Q: What does r2SCAN meta-GGA give for Tb3Al (Pm-3m) (remark: 4f moments left out; the magnetic order is undecided)?
A: The net magnetic moment μ is 0.18 μB/atom.

Task: estimate the HSE06 hybrid DFT result for double perovskite NaBa2ReO6.
Answer: theoretical lowest direct bandgap 3.35 eV

Q: What does r2SCAN meta-GGA give for SrCaCoN2 (C2/m)?
A: The theoretical electronic band gap is 0.75 eV.

Q: What does r2SCAN meta-GGA give for LuCuO2 (P6_3/mmc)?
A: The G is 39 GPa and the Young's modulus is 108 GPa.

Task: estimate the Boltzmann equation in r2SCAN result for Lu4Hf3O12 (P-1).
Answer: ratio of coherence conductivity κc to total lattice thermal conductivity κL at 300 K (BTE with the r2SCAN functional) 20.69 %, κL anisotropy (max/min) at 300 K from the r²SCAN phonon BTE 1.47, lattice thermal conductivity along the least conductive direction at 300 K (r2SCAN) 2.56 W/m-K, mean ratio of phonon line width to phonon frequency at 300 K (DFT-BTE, r2SCAN) 2.70 % and BTE-calculated mean phonon thermal conductivity κph at 300 K using the r²SCAN functional 3.11 W/m-K

Q: What does HSE06 hybrid DFT give for MgMnTe2 (P-4m2)?
A: The phonon mean free path at 50% cumulative lattice thermal conductivity at 300 K (BTE, HSE06) is 261.6 nm and the relative weight of the four-phonon channel in the scattering of phonons that carry heat, from HSE06-based Boltzmann transport at 300 K is 25.1 %.

Task: estimate the DFT-LDA result for epsilon-FeSi.
Answer: V/N 10.4 Å^3/atom

Q: What does r2SCAN meta-GGA give for a (11-20)-oriented surface of hexagonal GdInO3?
A: The ionisation energy is 5.86 eV.